DFT results

rVV10 run on Se6SiSn2 [R-3, no. 148] (remark: without LO-TO splitting) finished: ω_max(Γ) = 314 cm^-1
r²SCAN run on Br3Ca3P [Pm-3m, no. 221] (remark: without LO-TO splitting) finished: ω_max(Γ) = 227 cm^-1